crystal, space group, theory, result
tetragonal Ca₂Ni₃AlP₄, "P-4m2, no. 115", r2SCAN, imaginary part of the interband dielectric function at 0.5 eV 58; imaginary part of the interband dielectric function at 0.75 eV 29; imaginary part of the interband dielectric function at 1 eV 15; imaginary part of the interband dielectric function at 1.25 eV 9.4; imaginary part of the interband dielectric function at 1.5 eV 8.0; imaginary part of the interband dielectric function at 2 eV 10
tetragonal CaYAg₂, "P4/mmm, no. 123", r2SCAN, imaginary part of the interband dielectric function at 0.5 eV 57; imaginary part of the interband dielectric function at 0.75 eV 21; imaginary part of the interband dielectric function at 1 eV 8.5; imaginary part of the interband dielectric function at 1.25 eV 7.2; imaginary part of the interband dielectric function at 1.5 eV 5.2; imaginary part of the interband dielectric function at 2 eV 5.3
cubic SrIrSi, "P2₁3, no. 198", r2SCAN, imaginary part of the interband dielectric function at 3 eV 13; imaginary part of the interband dielectric function at 5 eV 6.4
Ga8Al3, C2/m, r2SCAN, imaginary part of the interband dielectric function at 0.5 eV 207; imaginary part of the interband dielectric function at 0.75 eV 143; imaginary part of the interband dielectric function at 1 eV 82; imaginary part of the interband dielectric function at 1.25 eV 45; imaginary part of the interband dielectric function at 1.5 eV 33; imaginary part of the interband dielectric function at 2 eV 13
HfMn3B2, P6/mmm, r2SCAN, imaginary part of the interband dielectric function at 0.5 eV 58; imaginary part of the interband dielectric function at 0.75 eV 38; imaginary part of the interband dielectric function at 1 eV 27; imaginary part of the interband dielectric function at 1.25 eV 20; imaginary part of the interband dielectric function at 1.5 eV 18; imaginary part of the interband dielectric function at 2 eV 20
Y3Cu2Sn4, C2/m, r2SCAN, imaginary part of the interband dielectric function at 0.5 eV 35; imaginary part of the interband dielectric function at 0.75 eV 28; imaginary part of the interband dielectric function at 1 eV 21; imaginary part of the interband dielectric function at 1.25 eV 21; imaginary part of the interband dielectric function at 1.5 eV 25; imaginary part of the interband dielectric function at 2 eV 21
hexagonal HoGa₂, "P6/mmm, no. 191", r2SCAN, imaginary part of the interband dielectric function at 0.5 eV 9.8; imaginary part of the interband dielectric function at 0.75 eV 8.5; imaginary part of the interband dielectric function at 1 eV 6.9; imaginary part of the interband dielectric function at 1.25 eV 9.7; imaginary part of the interband dielectric function at 1.5 eV 15; imaginary part of the interband dielectric function at 2 eV 15
orthorhombic CaPtGe, "Imm2, no. 44", r2SCAN, imaginary part of the interband dielectric function at 3 eV 8.5; imaginary part of the interband dielectric function at 5 eV 7.6
tetragonal NaPtIn₅, "P4/mmm, no. 123", r2SCAN, imaginary part of the interband dielectric function at 0.5 eV 52; imaginary part of the interband dielectric function at 0.75 eV 60; imaginary part of the interband dielectric function at 1 eV 48; imaginary part of the interband dielectric function at 1.25 eV 43; imaginary part of the interband dielectric function at 1.5 eV 35; imaginary part of the interband dielectric function at 2 eV 24
AlCrO4, Cmmm, r2SCAN+U, imaginary part of the interband dielectric function at 0.5 eV 6.6; imaginary part of the interband dielectric function at 0.75 eV 13; imaginary part of the interband dielectric function at 1 eV 11; imaginary part of the interband dielectric function at 1.25 eV 13; imaginary part of the interband dielectric function at 1.5 eV 12; imaginary part of the interband dielectric function at 2 eV 5.0
AlTiN2, P4/mmm, r2SCAN, imaginary part of the interband dielectric function at 3 eV 1.8; imaginary part of the interband dielectric function at 5 eV 6.0
tetragonal ordered PdIn₀.₅Ga₀.₅, "P4/mmm, no. 123", r2SCAN, imaginary part of the interband dielectric function at 3 eV 8.9; imaginary part of the interband dielectric function at 5 eV 7.5
Zr2PtAu, P21/m, r2SCAN, imaginary part of the interband dielectric function at 0.5 eV 42; imaginary part of the interband dielectric function at 0.75 eV 36; imaginary part of the interband dielectric function at 1 eV 34; imaginary part of the interband dielectric function at 1.25 eV 30; imaginary part of the interband dielectric function at 1.5 eV 25; imaginary part of the interband dielectric function at 2 eV 18
cubic CoZn₇, "Fm-3m, no. 225", r2SCAN, imaginary part of the interband dielectric function at 3 eV 24; imaginary part of the interband dielectric function at 5 eV 4.9
hexagonal SrRuGe₃, "P6₃/mmc, no. 194", r2SCAN, imaginary part of the interband dielectric function at 3 eV 24; imaginary part of the interband dielectric function at 5 eV 11
hexagonal Zr₃PdPt₂In₃, "P-62m, no. 189", r2SCAN, imaginary part of the interband dielectric function at 3 eV 15; imaginary part of the interband dielectric function at 5 eV 11